Computed values

r2SCAN gives a (10-10)-oriented surface of YbCuBi [P63mc] (4.0 Å film) an electron affinity of 3.42 eV.
HSE06 gives a neutral Ru vacancy defect in V2Ru [I4/mmm] (27-atom cell) a density of states within about 0.4 eV of the Fermi level of 0.557 states/eV per atom.
r2SCAN predicts that a (0 1 0)-oriented surface of AgCu9 [C2/m] (3.6 Å film) has a work function of 4.65 eV.
PBEsol+DMFT predicts that BaTiP2 [P4/nmm] has a largest lasting moment of a d shell in the paramagnet of 0.059 μB, a largest instantaneous moment of a d shell of 1.517 μB and a mass enhancement of the quasiparticles of 1.032.
BLYP gives the (11-20) surface of MgPb3SnS5 [R3m] (6.1 Å film) a calculated smallest direct gap of 0.795 eV.
r2SCAN+SOC gives Cd substituting for Ga (3-fold site) in Ga2B5N6As [Cm] (1 in 6) (remark: doubtful: it includes the strain energy of another functional's geometry) a substitution energy of 2.59 eV.
PBEsol gives the (11-20) surface of AgAl6 [R-3m] (4.3 Å film) a surface energy of 1.12 J/m2.
r2SCAN+rVV10 gives a Fe dopant on a Zn site in zinc blende ZnO (1 in 16) (remark: doubtful: the run may have ended in a false, metastable or unconverged electronic or spin state) a substitution energy of 1.00 eV.
BEEF-vdW predicts that a (1 0 0)-oriented surface of U2Ir2Sn [P4/mbm] (11.4 Å film) (remark: doubtful: it includes the strain energy of another functional's geometry) has a surface energy of 1.64 J/m2.
vdW-DF2 gives a Se dopant on an O site (3-fold site) in MgNi4O8 [R-3m] (1 in 16) (remark: not the ground state; doubtful: it includes the strain energy of another functional's geometry) a substitution energy of 1.60 eV.
r2SCAN gives Hg8S6TeSe [Cm] a density of 7.551 g/cm³, a mean distance to the nearest neighbour of 2.580 Å, a lattice constant a of 13.98 Å, a lattice constant b of 8.519 Å, a lattice constant c of 10.17 Å and a β of the conventional cell of 133.3 °.
r2SCAN+SOC gives the (110) surface of AcBr2I [Cmcm] (8.9 Å film) (remark: doubtful: it includes the strain energy of another functional's geometry) a surface energy of 0.35 J/m2.
rVV10 gives a two-dimensional crystal of InSb3STe5 [Cm] (1 layer) (remark: doubtful) an electron affinity of 4.86 eV.
LDA gives a Hg dopant on a Ga site (site 1 of 2) in Ga3Al4As7 [I-4m2] (1 in 6) (remark: doubtful: it includes the strain energy of another functional's geometry) a substitution energy of 1.48 eV.
LDA gives KRbReBr6 [F-43m] (remark: not the ground state; doubtful: the cell and its end members may not have kept one structure) an energy of mixing from Rb2ReBr6 and K2ReBr6 in the Fm-3m structure of 0.416 meV/atom.
LDA predicts that TiRuFeAl [F-43m] has a density of states within about 0.2 eV of the Fermi level of 0.959 states/eV per atom, a mean Fermi velocity of 2.512 10⁵ m/s, a spin polarisation near the Fermi level of -46.31 % and a largest spin moment on one atom of 0.709 μB.
v2-sregTM predicts that a Zr dopant on a Ti site in TiNb3 [Fm-3m] (1 in 8) has a density of states within about 0.4 eV of the Fermi level of 1.637 states/eV per atom.
r2SCAN+D3(BJ) predicts that a Hf dopant on a Sc site in Sr2ScBiO6 [P21/c] (1 in 4) (remark: doubtful) has a calculated widest gap near the Fermi level of 1.942 eV.
MACE-MPA-0 (machine-learned potential) predicts that Sc2Ta3C4 [C2/m] has a formation energy of -0.71 eV/atom.
HSE12s gives a (11-20)-oriented surface of KCdBiCl6 [P312] (6.9 Å film) a calculated smallest direct gap of 4.880 eV.
SevenNet-l3i5 (machine-learned potential) predicts that the (110) surface of ZnAl [P4/mmm] (11.9 Å film) has a surface energy of 0.72 J/m2.
BEEF-vdW predicts that a Ni dopant on a Fe site in Sc2FeCo3 [R-3m] (1 in 4) (remark: doubtful: it includes the strain energy of another functional's geometry) has a substitution energy of -0.06 eV.
r2SCAN+SOC gives Au4Ag2Cd2Sn [C2/m] (remark: doubtful: it includes the strain energy of another functional's geometry) a formation energy of -0.08 eV/atom.
r2SCAN predicts that a Cr dopant on a Mo site (site 2 of 3) in TiMo3S2Se6 [P3m1] (1 in 12) has a density of states within about 0.4 eV of the Fermi level of 0.127 states/eV per atom.